When cubic Ge (Fd-3m, #227) (under uniaxial compression along [111], all other stress components relaxed) is calculated with DFT (r2SCAN), the distance between the Ge-Ge neighbours that the load stretches most (at 10% compressive strain) is 2.446 Å, the distance between the Ge-Ge neighbours that the load stretches most (at 12% compressive strain) is 2.449 Å, the distance between the Ge-Ge neighbours that the load stretches most (at 14% compressive strain) is 2.453 Å, the distance between the Ge-Ge neighbours that the load stretches most (at 16% compressive strain) is 2.457 Å, the distance between the Ge-Ge neighbours that the load stretches most (at 17.4% compressive strain) is 2.463 Å and the distance between the Ge-Ge neighbours that the load stretches most (at 18% compressive strain) is 2.467 Å.